Pd₄NiCuSn₂ (space group Pmmm, #47) | DFT-r2SCAN | a: 3.894 Å | unit cell dimension b: 4.029 Å | unit-cell parameter c: 7.703 Å
Hf2TaS5Te (space group Cm) | r²SCAN+D3(BJ) | a: 18.63 Å | unit cell dimension b: 3.579 Å | unit-cell parameter c: 6.185 Å | D_calc: 6.651 g cm⁻³ | average nearest-neighbor distance: 2.533 Å | β (conventional cell): 91.05 deg
Ti₂ZnN (space group P6₃/mmc, #194) | DFT-r2SCAN | a: 3.004 Å | unit-cell parameter c: 13.31 Å | D_calc: 5.589 g cm⁻³ | average nearest-neighbor distance: 2.251 Å | separation of the closest pair of atoms: 2.067 Å
Ag₂CdSiSe₂Te₂ (space group C2, #5) | DFT-r2SCAN | a: 13.67 Å | unit cell dimension b: 6.082 Å | unit-cell parameter c: 6.042 Å | β (conventional cell): 114.9 deg
hcp Co (space group P6₃/mmc, #194), point defect Sb_Co, substitution level 1/36 | DFT-r2SCAN | a: 2.490 Å | unit-cell parameter c: 4.052 Å | average distance from the dopant site to its 12 nearest neighbors: 2.581 Å | atomic volume change ΔΩ/Ω0: 2.801 %
RuNiCu₈Al₂ (space group P3m1, #156), point defect Au_Ni, substitution level 1/4 | DFT-r2SCAN | a: 4.101 Å | unit-cell parameter c: 10.02 Å | average distance from the dopant site to its 8 nearest neighbors: 2.610 Å | atomic volume change ΔΩ/Ω0: 1.555 %
L12 TiCo3 (space group Pm-3m), Re substituting for Ti, 1 in 8 | DFT-r2SCAN (remark: doubtful) | a: 3.574 Å | average distance from the dopant site to its 12 nearest neighbors: 2.502 Å | atomic volume change ΔΩ/Ω0: -0.983 %
Au3Al2 (space group R-3m) | DFT-r2SCAN | a: 3.096 Å | unit-cell parameter c: 30.72 Å | D_calc: 12.60 g cm⁻³ | average nearest-neighbor distance: 2.639 Å | separation of the closest pair of atoms: 2.625 Å
BaCa₃Se₄ (space group P4/mmm, #123) | DFT-r2SCAN | a: 4.371 Å | unit-cell parameter c: 12.23 Å
Pd3Bi2MnO8 (space group P-1) | DFT-r2SCAN | a: 5.640 Å | unit cell dimension b: 5.920 Å | unit-cell parameter c: 6.493 Å
In₂Ga₂BAs₅ (space group I4̄m2, #119), point defect P_As (next to 4 Ga), substitution level 1/25 | DFT-r2SCAN | a: 3.958 Å | unit-cell parameter c: 29.10 Å | average distance from the dopant site to its 4 nearest neighbors: 2.375 Å | atomic volume change ΔΩ/Ω0: -0.472 %
W₃Cr₂ (space group P4/mmm, #123) | DFT-r2SCAN | a: 3.046 Å | unit-cell parameter c: 15.24 Å | D_calc: 15.39 g cm⁻³ | average nearest-neighbor distance: 2.628 Å | separation of the closest pair of atoms: 2.619 Å